Zr3TaTe8 (P2/m), sheet, 1 layer; PBE+D3(BJ); workfunction 4.66 eV
SnTaTe$_{4}$ (No. 10), two-dimensional crystal, N = 2 layers; DFT-r2SCAN; workfunction 5.16 eV
WNbS$_{2}$Te$_{2}$, Ta replacing Nb in a sheet, dopant: Ta, 25%; rSCAN (remark: doubtful); workfunction 4.95 eV
1T-PtSe$_{2}$, two-dimensional crystal, N = 4 layers; DFT-PBE; workfunction 4.76 eV
Nb3TiO8 (Cmmm), (010) surface, 10.4 Å film; DFT-r2SCAN; workfunction 3.96 eV
FeB-type TiSi (No. 62), (001) slab, 5.0 Å thick; DFT-r2SCAN; workfunction 4.34 eV
rock-salt TiC (No. 225), (110) slab, 6.1 Å thick; DFT-PBE; workfunction 3.64 eV [observed: work function = 3.7 eV ((110) face)]
CeTe, (001) slab, ca. 12 Å thick, outermost tellurium exchanged for sulfur; DFT-PBEsol; workfunction 2.41 eV
ordered Hf$_{0.5}$Zr$_{0.5}$As$_{2}$ (No. 31), (100) slab, 5.5 Å thick; DFT (LDA); workfunction 4.76 eV
beta-Sn (I41/amd), (001) surface, 8.7 Å film; DFT (LDA); workfunction 4.24 eV [observed: Sn (white tin, I41/amd): work function = 4.4 eV]
Sn$_{4}$Cu, (110) slab, ca. 8 Å thick, outermost tin exchanged for aluminum; DFT-PBEsol; workfunction 4.26 eV
GeSe, Al replacing Ge in a sheet, dopant: Al, 25%; DFT-PBE; workfunction 3.73 eV
ordered Hf$_{0.5}$Ti$_{0.5}$Si$_{2}$ (No. 13), (001) slab, 6.3 Å thick; DFT-PBE; workfunction 4.21 eV
Pt2Si (I4/mmm), (100) surface, 11.8 Å film; DFT-PBE; workfunction 5.18 eV [observed: Pt2Si (I4/mmm): work function = 5.6 eV]
TiTaNbC3 (Imm2), (010) surface, 4.4 Å film; DFT-r2SCAN; workfunction 3.37 eV
L10 MnGa (P4/mmm), (110) surface, 9.6 Å film; DFT-PBE; workfunction 4.54 eV
FeB-type HfSi (Pnma), (001) surface, 5.2 Å film; revPBE; workfunction 4.05 eV
In$_{2}$Te$_{3}$ (No. 166), two-dimensional crystal, 1L nanosheet; PBE+D4; workfunction 5.30 eV
CrTiHfN3 (Imm2), (010) surface, 6.5 Å film; vdW-DF-cx; workfunction 3.18 eV
MnP-type NiGe, (010) slab, 5.1 Å thick; DFT (LDA); workfunction 4.80 eV
ordered TaAs$_{0.5}$P$_{0.5}$, (11$\bar{2}$0) slab, ca. 10 Å thick, outermost arsenic exchanged for silicon; vdW-DF-cx; workfunction 4.19 eV
CoMnB$_{4}$ (No. 25), (110) slab, 7.1 Å thick; DFT-r2SCAN; workfunction 5.19 eV
alpha′-CoFe, (110) slab, 7.9 Å thick; DFT-PBEsol; workfunction 4.98 eV
Ta$_{2}$CS (No. 166), (11$\bar{2}$0) slab, 11.3 Å thick; DFT-r2SCAN; workfunction 3.96 eV
ordered Sn$_{0.5}$Ge$_{0.25}$Si$_{0.25}$ (No. 8), (010) slab, 5.5 Å thick; rSCAN; workfunction 4.35 eV
TaHf$_{2}$C$_{3}$ (No. 164), (10$\bar{1}$0) slab, 11.1 Å thick; DFT-PBEsol; workfunction 3.82 eV
NbMnGe4, (100) film, about 8 Å thick ({001} on the underlying tetragonal axes), with Sn for the outermost Ge; DFT-PBE; workfunction 4.40 eV
HfMoC (P3m1), (11-20) surface, 6.3 Å film; DFT-PBE; workfunction 3.36 eV
SnCu$_{2}$Ag (No. 187), (11$\bar{2}$0) slab, 6.1 Å thick; rev-vdW-DF2 (remark: doubtful: the cells may differ in a second way, such as a distortion that only some of them made, so their differences needn't come from the stated change); workfunction 4.54 eV
NbSSe (No. 186), two-dimensional crystal, 1L nanosheet; DFT (LDA) (remark: doubtful); workfunction 5.88 eV
Ta$_{2}$O$_{5}$, (010) slab, ca. 13 Å thick, outermost oxygen exchanged for sulfur; DFT-PBEsol; workfunction 4.23 eV
ScB2, (11-20) film, about 11 Å thick, with Al for the outermost Sc; DFT-PBEsol; workfunction 5.22 eV